## diamond cubic Si [Fd-3m], vanadium (V, which isn't a vacancy) on Si's site, charge -1, spin 1, about Td symmetry, nucleus: Si with 4 Si at 2.35 to 2.36 Å, 5.95 Å from the atom with the most spin, mean of 12 alike
PBEsol on HSE06 geometries results
remark: the isotropic part lacks core polarization
²⁹Si isotropic hyperfine coupling constant: 1.51 MHz
A_dip(²⁹Si) (A∥ = A_iso + 2A_dip): 0.08 MHz

## 3C-SiC [F-43m], V_Si–O_C complex, 3C polytype, charge +1, spin 3/2, about C3v symmetry, nucleus: Si with 4 C at 1.85 to 1.89 Å, 1.85 Å from the atom with the most spin, mean of 3 alike
PBEsol on HSE06 geometries results
remark: a state with opposed spins is lower; not HSE06's ground state; the isotropic part lacks core polarization
²⁹Si isotropic hyperfine coupling constant: 8.58 MHz
A_dip(²⁹Si) (A∥ = A_iso + 2A_dip): 0.07 MHz